Calculated properties

[r²SCAN+rVV10] otherwise chlorine-saturated 2×1 silicon (001) surface, band of the symmetric Si-Cl stretch of Cl bonded to Si (mixed with the Si-Si stretch of SiH bonded to two Cl and Si; one mode per cell) at the reacting site after the step SiHCl3(g) → SiHCl2* + Cl* (at the two atoms of one dimer (bare Si and bare Si)), 2.4 nm² cell (remark: the product may have lower forms): harmonic frequency = 549 1/cm, vibrational wavenumber in the harmonic approximation with hydrogen exchanged for deuterium = 527 1/cm
[r²SCAN+rVV10] α-cristobalite SiO2(101) with 4.9 single silanols per nm², gain peak (mostly the C-H stretch of CH bonded to two O) in the infrared difference spectrum (after less before, reacting groups only, field normal to the surface, 20 cm-1 line width) of the step O-HfCl3* + HCOOH → O-HfCl2(O2CH)* + HCl (earlier: HfCl4 binds at O-H and loses Cl as HCl), 1.6 nm² cell (remark: such values missed their lab check in r2SCAN+rVV10; the product may have lower forms): harmonic frequency = 3067 1/cm
[r²SCAN+rVV10] bare molybdenum (110) substrate, band of the antisymmetric Si-C stretch of CH3 bonded to Mo and Si (one mode per cell) at the reacting site after the step SiMe3(NMe2) → SiMe3* + NMe2*, 1.1 nm² cell (remark: such values missed their lab check in r2SCAN+rVV10; the product may have lower forms): harmonic frequency = 640 1/cm
[PBEsol at r²SCAN's lattice] monoclinic zirconium oxide [P21/c], Mg dopant on a Zr site complexed with a N dopant on an O site, charge +2, at a 3-fold site of O, C1 symmetry, local vibrational mode: the highest of 2, mainly a stretch of O-N (remark: its lab check passed, but had no case like this): harmonic vibrational frequency = 1159 1/cm
[rev-vdW-DF2] bare β-Si3N4(0001), band of the antisymmetric Si-N stretch of N bonded to three Si (mixed with the skeletal bend at Si bonded to three C and N; the higher in wavenumber of 2 such; one mode per cell) at the reacting site after the step SiMe3(NMe2) → SiMe3* + NMe2*, 1.5 nm² cell (remark: such values missed their lab check in r2SCAN+rVV10; the product may have lower forms): harmonic frequency = 900 1/cm
[DFT (r2SCAN)] wurtzite GaN [P63mc], Na on Ga's site, charge -1, Cs but nearly C3v symmetry, local vibrational mode: the 2nd highest of 8, mostly of atoms other than the defect's Na (remark: a nearby empty level may soften the modes too much; may lie within the host's longitudinal optical band): harmonic vibrational frequency = 758 1/cm
[r²SCAN+rVV10] hydroxylated α-Al2O3(1-102) with terminal and bridging OH densities of 4.1 and 4.1 nm⁻², band of the Al-O stretch of OH bonded to Al (one mode per cell) at the reacting site before the step O-H* + SiMe3(NMe2) → O-SiMe3* + HNMe2, 1.2 nm² cell (remark: such values missed their lab check in r2SCAN+rVV10): harmonic frequency = 675 1/cm, vibrational wavenumber in the harmonic approximation with hydrogen exchanged for deuterium = 672 1/cm
[rev-vdW-DF2] Ge(100)-(2×1), with one SH and one H on each dimer, and every SH on the same side of the row, band of the bend of SH bonded to Ge (the higher in wavenumber of 2 such; one mode per cell) at the reacting site before the step S-H* + HfCl4 → S-HfCl3* + HCl, 1.3 nm² cell: harmonic frequency = 727 1/cm
[PBEsol at r²SCAN's lattice] zinc-blende indium(III) phosphide, C dopant on a P site complexed with a P vacancy defect, charge 0, C1 symmetry, local vibrational mode: the 3rd highest of 3, mainly a stretch of In-C: harmonic vibrational frequency (64-site supercell, single k-point) = 463 1/cm
[RPBE at r²SCAN's lattice] bixbyite indium sesquioxide, W dopant on an In site complexed with the O self-interstitial, charge +1, C1 symmetry, local vibrational mode: the 2nd highest of 5 (remark: its lab check passed, but had no case like this): harmonic vibrational frequency = 726 1/cm
[PBEsol at r²SCAN's lattice] wurtzite aluminium nitride [P63mc], Be dopant on an Al site complexed with a Si dopant on an Al site, charge 0, C1 symmetry, local vibrational mode: the highest of 2, mostly of atoms other than the defect's Si and Be, in a phonon gap (remark: its lab check passed, but had no case like this): harmonic vibrational frequency = 588 1/cm
[DFT (PBEsol)] amorphous InGaZnO4 with 6.9 OH per nm², band of the O-H stretch of hydrogen-bonded OH bonded to Ga and In (one mode per cell) at the reacting site before the step O-H* + O-AlMe2* → (O)2AlMe* + CH4 (earlier: AlMe3 monomer binds at O-H and loses Me as CH4), 1.2 nm² cell (remark: such values missed their lab check in r2SCAN+rVV10; one small patch, and a learned potential made the glass): harmonic frequency = 3235 1/cm